Computed values

Q: What does r²SCAN + a Boltzmann size-effect model give for cubic Cu (Fm-3m) (single-crystalline, (111) top surface, in-plane current with I ⟂ [10-1], specularity parameter p = 0 at all surfaces) (remark: not checked against measurements)?
A: The square-wire resistivity at 295 K and 5 nm linewidth is 15.5 uOhm cm, the square-wire resistivity at 295 K and 10 nm linewidth is 8.55 uOhm cm and the square-wire resistivity at 295 K and 20 nm linewidth is 5.05 uOhm cm.

Task: estimate the PBEsol + a Boltzmann size-effect model result for L12 LaSn3 (Pm-3m) (monocrystalline, zero surface specularity, mean over crystallographic orientations) (remark: not checked against measurements; its bulk resistivity comes from a calculation that missed its lab check; the lattice has imaginary phonons at 295 K in one or more functionals).
Answer: square-wire resistivity at 295 K and 5 nm linewidth 37.7 uOhm cm, square-wire resistivity at 295 K and 10 nm linewidth 28.1 uOhm cm, square-wire resistivity at 295 K and 20 nm linewidth 23.4 uOhm cm and square-wire resistivity at 295 K and 50 nm linewidth 20.8 uOhm cm

Q: What does r²SCAN + a Boltzmann size-effect model give for hexagonal LuRh3B2 (P6/mmm) (monocrystalline, zero surface specularity, mean over crystallographic orientations) (remark: not checked against measurements; its bulk resistivity comes from a calculation that missed its lab check)?
A: The square-wire resistivity at 295 K and 5 nm linewidth is 123 uOhm cm, the square-wire resistivity at 295 K and 10 nm linewidth is 93.4 uOhm cm, the square-wire resistivity at 295 K and 20 nm linewidth is 78.4 uOhm cm and the square-wire resistivity at 295 K and 50 nm linewidth is 69.7 uOhm cm.

Task: estimate the PBEsol + a Boltzmann size-effect model result for OsSi (Pm-3m) (averaged over orientations, single crystal with fully diffuse surfaces) (remark: not checked against measurements; its bulk resistivity comes from a calculation that missed its lab check).
Answer: square-wire resistivity at 295 K and 5 nm linewidth 36.3 uOhm cm, square-wire resistivity at 295 K and 10 nm linewidth 20.6 uOhm cm, square-wire resistivity at 295 K and 20 nm linewidth 12.5 uOhm cm and square-wire resistivity at 295 K and 50 nm linewidth 7.52 uOhm cm